First-principles data

- KTe [P63/mmc], gap: HSE06, wavelength: 589, thickness: 500: PBE computed Kane energy at the minimum direct band gap 0.84 eV
- MnZrNaH₆ [P4/nmm]: r2SCAN total magnetic moment per atom 0.00 Bohr magnetons per atom
- AgNaAs₂S₄ [C2]: r2SCAN (remark: without LO-TO splitting) maximum zone-center phonon frequency (no LO-TO splitting) 372 cm-1
- Sn₄Sb₅Te₃ [P-3m1]: r2SCAN+rVV10 ΔE_f -0.10 eV per atom